We ran r2SCAN+U on CaTiV(PO4)3 [Cc] and found that its field gradient Vzz (Ca) is -5.15 ×10²¹ V/m², its field gradient's asymmetry (Ca) is 0.04, its quadrupole coupling size (Ca) is 5.08 MHz, its highest NQR line (Ca) is 1.09 MHz, its field gradient Vzz (Ti) is -0.27 ×10²¹ V/m² and its field gradient's asymmetry (Ti) is 0.33.
We ran r2SCAN+rVV10 on RbNaTlBi [R3m] and found that its field gradient Vzz (Rb) is -2.80 ×10²¹ V/m², its field gradient's asymmetry (Rb) is 0.00, its quadrupole coupling size (Rb) is 9.05 MHz, its highest NQR line (Rb) is 4.52 MHz, its field gradient Vzz (Na) is 1.67 ×10²¹ V/m² and its field gradient's asymmetry (Na) is 0.00.
We ran r2SCAN+rVV10 on orthorhombic PbNaRb2Cl5 [Cmc21, #36] and found that its field gradient Vzz (Na) is 0.87 ×10²¹ V/m², its field gradient's asymmetry (Na) is 0.53, its quadrupole coupling size (Na) is 2.20 MHz, its highest NQR line (Na) is 1.15 MHz, its field gradient Vzz (Pb) is 8.78 ×10²¹ V/m² and its field gradient's asymmetry (Pb) is 0.69.
We ran r2SCAN+rVV10 on monoclinic ScPb2NaCl8 [P2/m, #10] and found that its field gradient Vzz (Na) is 0.47 ×10²¹ V/m², its field gradient's asymmetry (Na) is 0.18, its quadrupole coupling size (Na) is 1.17 MHz, its highest NQR line (Na) is 0.589 MHz, its field gradient Vzz (Pb) is 6.61 ×10²¹ V/m² and its field gradient's asymmetry (Pb) is 0.97.
When cubic Na6S2O8ClF [Fm-3m, #225] is calculated with r²SCAN, the field gradient Vzz (Na) is -0.166 ×10²¹ V/m², the field gradient's asymmetry (Na) is 0.00, the quadrupole coupling size (Na) is 0.418 MHz, the highest NQR line (Na) is 0.209 MHz, the field gradient Vzz (S) is 0.00 ×10²¹ V/m² and the field gradient Vzz (Cl) is 0.00 ×10²¹ V/m².
We ran r²SCAN on TlAgBaF6 [P312] and found that its field gradient Vzz (Tl) is 3.35 ×10²¹ V/m², its field gradient's asymmetry (Tl) is 0.00, its field gradient Vzz (Ag) is 2.98 ×10²¹ V/m², its field gradient's asymmetry (Ag) is 0.00, its field gradient Vzz (Ba) is -1.25 ×10²¹ V/m² and its field gradient's asymmetry (Ba) is 0.00.
When tetragonal Rh9HfSc2 [P4/mmm, #123] is calculated with r²SCAN, the field gradient Vzz (Sc) is 0.08 ×10²¹ V/m², the field gradient's asymmetry (Sc) is 0.00, the quadrupole coupling size (Sc) is 0.436 MHz, the highest NQR line (Sc) is 0.093 MHz, the field gradient Vzz (Hf) is -0.67 ×10²¹ V/m² and the field gradient's asymmetry (Hf) is 0.00.
We ran r2SCAN+rVV10 on orthorhombic GdPoI [Pmmn, #59] and found that its field gradient Vzz (I) is -14.1 ×10²¹ V/m², its field gradient's asymmetry (I) is 0.20, its quadrupole coupling size (I) is 235 MHz and its highest NQR line (I) is 70.0 MHz.
When BaNi2In9 [P6/mmm] is calculated with r²SCAN, the field gradient Vzz (Ba) is -0.06 ×10²¹ V/m², the field gradient's asymmetry (Ba) is 0.00, the quadrupole coupling size (Ba) is 0.370 MHz, the highest NQR line (Ba) is 0.185 MHz, the field gradient Vzz (Ni) is -0.87 ×10²¹ V/m² and the field gradient's asymmetry (Ni) is 0.00.
When Cs2AgCmBr6 [Fm-3m] is calculated with r2SCAN+rVV10, the field gradient Vzz (Cs) is 0.00 ×10²¹ V/m², the field gradient Vzz (Ag) is 0.00 ×10²¹ V/m², the field gradient Vzz (Cm) is 0.00 ×10²¹ V/m², the field gradient Vzz (Br) is 12.0 ×10²¹ V/m², the field gradient's asymmetry (Br) is 0.00 and the quadrupole coupling size (Br) is 89.9 MHz.
When hexagonal Sn3La10P3 [P-62m, #189] is calculated with r²SCAN, the field gradient Vzz (Sn) is 5.96 ×10²¹ V/m², the field gradient's asymmetry (Sn) is 0.16, the field gradient Vzz (P) is 1.84 ×10²¹ V/m² and the field gradient's asymmetry (P) is 0.94.
When monoclinic Hf2SbSe6 [C2/m, #12] is calculated with r2SCAN+rVV10, the field gradient Vzz (Hf) is -3.92 ×10²¹ V/m², the field gradient's asymmetry (Hf) is 0.26, the quadrupole coupling size (Hf) is 319 MHz, the highest NQR line (Hf) is 67.9 MHz, the field gradient Vzz (Sb) is 5.55 ×10²¹ V/m² and the field gradient's asymmetry (Sb) is 0.15.